crystal, space group, system, method, remark, result, measured
GeS2, Fd-3m, -, DFT (r2SCAN), -, formation energy -0.24 eV per atom, GeS2 (phase not stated): formation enthalpy = -125.4 kJ/mol (298 K)
CsPt4O8, C2/m, -, hybrid DFT (HSE06), -, "mean free path above which phonons carry half of the heat at room temperature (Boltzmann transport, HSE06) 68.7 nm; 4ph share of the total scattering rate of heat-carrying phonons at room temperature (HSE06 phonon BTE) 8.0 %; Δκ_L/κ_L from natural to isotopically pure composition (HSE06, 300 K) 2.2 %", -
trigonal CaZn2As2, P-3m1, "temperature: 600, carriers: electrons, doping: 19", r2SCAN's bands with HSE06's correction to the gap (with spin-orbit coupling), -, calculated band-gap energy (incl. SOC) 1.13 eV, -
orthorhombic Mg14FeVO16, Pmmm, -, r2SCAN+U, -, "phonon mean free path at 50% cumulative lattice thermal conductivity at room temperature (BTE, r2SCAN+U) 177.3 nm; r2SCAN+U BTE 4ph share of heat-carrying phonon scattering at room temperature 3.8 %", -
monoclinic Zr5N2, C2/c, (001) facet, DFT (r2SCAN), -, work function 2.83 eV, -
Ba2Ru3O10, C2/m, -, DFT (r2SCAN), -, formation energy -1.70 eV per atom, -
monoclinic GePN3, P2_1, -, DFT (r2SCAN), -, formation energy -0.28 eV per atom, -
monoclinic Mg6TlIn3, P2_1/m, -, DFT (r2SCAN), -, ρ_calc 5.09 g/cm³; ΔE vs. competing phases 19 meV per atom; cohesion energy 2.05 eV per atom; total density of states (TDOS) at E_F 0.37 per eV per atom, -
tetragonal Sr2TeF2, I4/mmm, -, Boltzmann equation in r2SCAN, -, "fraction of the phonon thermal conductivity carried by interband tunneling at room temperature (r2SCAN BTE) 2.72 %; κ_L anisotropy (max/min) at room temperature from the r²SCAN phonon BTE 1.54; lattice thermal conductivity along the least conductive direction at room temperature (BTE, r2SCAN) 2.94 W/m·K; average phonon linewidth-to-frequency ratio at room temperature from the Boltzmann transport equation with r2SCAN 2.04 %; Tr(κ_L)/3 (r2SCAN, T = 300 K) 3.99 W/m·K", -
trigonal InSiSe3, P-31m, -, hybrid DFT (HSE06), -, calculated band gap 1.54 eV, -
orthorhombic SmInS3, Pnma, -, r2SCAN+rVV10, -, formation energy -1.56 eV per atom, -
monoclinic MgSc4S7, Cm, -, BSE on r2SCAN, -, X-ray linear dichroism (XLD) at the sulfur K edge 0.14 Mb; BSE core-exciton binding energy of the first S K-edge peak -1.7 eV, -
orthorhombic Hf2CuGe4, Cmcm, -, "r2SCAN, from the optical spectrum", -, free-carrier plasma frequency ω_p 3.71 eV, -
NaCl-type yttrium arsenide, -, -, r2SCAN+rVV10, -, shear modulus μ 59 GPa; elastic modulus (E) 143 GPa, -
FeCo3Ge, R3m, -, DFT (r2SCAN), -, ρ_calc 8.82 g/cm³; ΔE vs. competing phases 79 meV per atom; cohesion energy 4.61 eV per atom; total density of states (TDOS) at E_F 0.54 per eV per atom, -
tetragonal LiPN2, I-42d, -, DFT (r2SCAN), -, formation energy -0.96 eV per atom, -
CuNpTe2, P21/c, -, "r2SCAN with independent particles and HSE06's gap, at long wavelengths", -, long-wavelength birefringence in the independent-particle approximation 0.222; n(0) (IPA) 3.57, -
triclinic K4CoMo3O12, P-1, -, r2SCAN+U, -, calculated E_g (direct) 3.42 eV, -
tetragonal Y2BC2, I4/mmm, (103) facet, DFT-PBEsol, -, work function 3.45 eV, -
orthorhombic Na4PbBi3, Pmma, (210) facet, r2SCAN+rVV10, -, surface formation energy 0.48 J m-2, -
cubic AsTe, Fm-3m, -, "r2SCAN+rVV10, from the Fermi surface", -, directionally averaged Drude plasma energy 11.47 eV, -
trigonal In2Sb2Te5, P-3m1, species: O2, r2SCAN+rVV10, -, energy liberated on incorporation of O2 5.41 eV per molecule; first-step O2 uptake by mass 1.4 %, -
chalcopyrite BeSnP2, -, -, r2SCAN+rVV10, -, volume 19.7 Å3/atom, -
calcio-olivine (dicalcium silicate), -, -, DFT (r2SCAN), -, fraction of the positive contribution to thermal expansion canceled by modes with negative Grüneisen parameters at room temperature (r2SCAN) 7 %; fully quasi-harmonic mean linear thermal expansivity at room temperature computed with r2SCAN 8.2 ×10⁻⁶ K⁻¹; Young's modulus times the square of the r2SCAN mean linear thermal expansion coefficient at room temperature 8.5 J/(m³ K²), "Ca2SiO4 (β, P21/c): linear thermal expansion coefficient = 14.4 10⁻⁶/K (298 to 1273 K)"
tetragonal CuBS2, I-42d, -, "r2SCAN+rVV10 with independent particles and HSE06's gap, where absorption reaches 1 per μm", 0.60 eV above the gap, absorption onset (α = 1 μm⁻¹) 3.34 eV, -
Y3HgS, Pnma, (203) surface, DFT (r2SCAN), -, surface formation energy 1.12 J m-2, -
monoclinic YS2 (yttrium disulfide), C2/m, -, DFT (r2SCAN), -, shear modulus μ 33 GPa; elastic modulus (E) 86 GPa, -
CaGa, Cmcm, -, optB88-vdW, -, ρ_calc 3.58 g/cm³; total density of states (TDOS) at E_F 0.47 per eV per atom, -
orthorhombic Sr3Pd4As4, Immm, -, DFT (r2SCAN), -, "phonon-limited resistivity at room temperature along the most conductive direction (r2SCAN, with any spin-orbit correction) 63.03 uOhm cm", -
trigonal SrIr2P2, P3_221, -, hybrid DFT (HSE06), -, calculated band gap 0.64 eV, -
Sr2TaN3, C2/c, (010) surface, DFT (r2SCAN), -, ionization potential (IP) 2.45 eV, -
Na2SnF6, P42/mnm, -, r2SCAN0, -, formation energy -3.00 eV per atom, -